When K2ThAu2Te4 (space group C2/m) is calculated with DFT-PBEsol, the lowest optical phonon at the zone centre (negative if imaginary) is 23.19 cm⁻¹.
We ran MACE-MPA-0 (machine-learned potential) on Ca$_3$Mg$_2$Ga$_4$ (space group C2/m) and found that its lowest optical phonon at the zone centre (negative if imaginary) is 54.25 cm⁻¹.
We ran DFT-PBEsol on Mg$_2$Y$_3$In (space group P-3m1) and found that its lowest optical phonon at the zone centre (negative if imaginary) is 74.72 cm⁻¹.
When Nb2WCrC2 (space group P4mm) is calculated with DFT-PBEsol, the lowest optical phonon at the zone centre (negative if imaginary) is 123.4 cm⁻¹.
When Y2ScAu2 (space group P4/mbm) is calculated with PET-OMAD-S (machine-learned potential), the lowest optical phonon at the zone centre (negative if imaginary) is 45.52 cm⁻¹.
We ran EAM (force field) on CoAg3Cu2 (space group C2/m) and found that its lowest optical phonon at the zone centre (negative if imaginary) is 74.34 cm⁻¹.
We ran PET-OMat-S (machine-learned potential) on IrNi$_5$ (space group Amm2) and found that its lowest optical phonon at the zone centre (negative if imaginary) is 97.82 cm⁻¹.
When SrMgPt$_2$Sn (space group I-4m2) is calculated with DFT-PBEsol, the lowest optical phonon at the zone centre (negative if imaginary) is 86.41 cm⁻¹.
When Ca$_2$RuZn$_6$ (space group P-3m1) is calculated with PET-OMAD-S (machine-learned potential), the lowest optical phonon at the zone centre (negative if imaginary) is 85.80 cm⁻¹.
When LiVSe$_2$ (space group R3m) is calculated with DFT-PBEsol, the lowest optical phonon at the zone centre (negative if imaginary) is 152.7 cm⁻¹.
When RbKSe$_5$ (space group Cm) is calculated with PET-OMat-S (machine-learned potential), the lowest optical phonon at the zone centre (negative if imaginary) is 37.02 cm⁻¹.
When Ni$_4$Au$_2$Sn$_7$ (space group C2/m) is calculated with MACE-MPA-0 (machine-learned potential), the lowest optical phonon at the zone centre (negative if imaginary) is 46.39 cm⁻¹.
We ran DFT-PBEsol on Sc$_4$Rh$_2$CuZn (space group R-3m) and found that its lowest optical phonon at the zone centre (negative if imaginary) is 80.68 cm⁻¹.
When LiRuO3 (space group R-3c) is calculated with DFT-PBEsol, the lowest optical phonon at the zone centre (negative if imaginary) is -159.5 cm⁻¹.
When Y$_2$InN (space group Cmcm) is calculated with DFT-PBEsol, the lowest optical phonon at the zone centre (negative if imaginary) is 62.84 cm⁻¹.
When PbBi$_2$S$_4$ (space group R-3m) is calculated with rVV10, the lowest optical phonon at the zone centre (negative if imaginary) is 30.66 cm⁻¹.
We ran DFT-PBEsol on Hf$_2$Mn$_3$Ge (space group P6$_3$/mmc) and found that its lowest optical phonon at the zone centre (negative if imaginary) is 77.76 cm⁻¹.
We ran PET-MAD-S 1.6 (machine-learned potential) on YCuZn (space group P-62m) and found that its lowest optical phonon at the zone centre (negative if imaginary) is 94.12 cm⁻¹.
When W$_5$Mo$_7$ (space group C2/m) is calculated with MACE-MPA-0 (machine-learned potential), the lowest optical phonon at the zone centre (negative if imaginary) is 96.93 cm⁻¹.
We ran SevenNet-0 (machine-learned potential) on Hf$_6$C$_3$N$_2$O (space group C2/m) and found that its lowest optical phonon at the zone centre (negative if imaginary) is 86.76 cm⁻¹.
We ran DFT-PBEsol on Ta2MoSi2 (space group P4/mbm) and found that its lowest optical phonon at the zone centre (negative if imaginary) is 94.96 cm⁻¹.
When Ti6ZnAs2 (space group P-62m) is calculated with MACE-MPA-0 (machine-learned potential), the lowest optical phonon at the zone centre (negative if imaginary) is 92.68 cm⁻¹.
We ran MACE-MPA-0 (machine-learned potential) on Ag2Cr2SnS6 (space group C2/m) and found that its lowest optical phonon at the zone centre (negative if imaginary) is 22.86 cm⁻¹.
When ZrPt$_2$S$_2$Se$_4$ (space group Cm) is calculated with PET-MAD-S 1.6+D3(BJ) (machine-learned potential), the lowest optical phonon at the zone centre (negative if imaginary) is 24.68 cm⁻¹.